First-principles data

When La4CuTe8 (Pm, no. 6) is calculated with r²SCAN+rVV10, the density is 6.45 g/cm³, the ΔE vs. competing phases is 34 meV per atom, the cohesive energy is 4.64 eV per atom and the D(EF) is 0.07 per eV per atom.
We ran r²SCAN, harmonic on NaBiTe2 (R-3m, no. 166) (element: Na) and found that its RMS displacement of Na along one axis at 298 K (r2SCAN) is 0.171 Å.
We ran PBEsol with the coupling to phonons on LiTc3Pt2 (P-6m2) and found that its linear specific heat coefficient is 23.74 mJ/(mol K²).
We ran r²SCAN on ordered Sr0.5Ca0.5Tl7 (P-6m2, no. 187) and found that its cell volume per atom is 29.9 Å³/atom.
We ran r²SCAN on K2Ta2WO9 (P3m1, no. 156) and found that its ΔEf is -2.74 eV per atom.
We ran r²SCAN+rVV10 on perovskite CsCaF3 and found that its calculated electronic band gap is 8.08 eV.
We ran a symmetry test for piezoelectricity on NaHoTi2O6 (Pbcm) and found that its highest thin-film figure of merit for energy harvesting (e31,f²/ε) is 0.0 GPa, its hydrostatic piezoelectric charge coefficient is 0.0 pC/N, its maximum shear-mode piezoelectric charge coefficient is 0.0 pC/N and its maximum thickness-shear electromechanical coupling coefficient k² is 0.0 %.
When WO2Cl2 (Fmm2) is calculated with r²SCAN+rVV10, the magnetic moment is 0.00 μB per atom.
We ran r²SCAN on the (101) facet of PrCu2Si2 (I4/mmm, no. 139) and found that its surface formation energy is 1.58 J m-2.
We ran r²SCAN+rVV10 on Th5SiSb3 (Cm, no. 8) and found that its cell volume per atom is 32.7 Å³/atom.
We ran r²SCAN on LuHfW3Re (R3m) and found that its ΔEf is -0.15 eV per atom.
When Na2GeTeO6 (P-31c) is calculated with r²SCAN, the density is 4.75 g/cm³, the ΔE vs. competing phases is -47 meV per atom and the cohesive energy is 4.22 eV per atom.
When YGaI (P-3m1, no. 164) is calculated with r²SCAN+rVV10, the density is 5.53 g/cm³, the cohesive energy is 4.17 eV per atom and the D(EF) is 0.209 per eV per atom.
We ran r²SCAN+U on quadruple perovskite CaCu3Mn4O12 and found that its magnetic moment is 0.45 μB per atom.
We ran r²SCAN+rVV10, from the Fermi surface on Sc6Nb2C5 (R-3m, no. 166) and found that its mean free-carrier plasma frequency ωpl is 3.23 eV.
We ran r²SCAN on NaCoZnH6 (P3m1, no. 156) and found that its density is 2.43 g/cm³ and its cohesive energy is 2.48 eV per atom.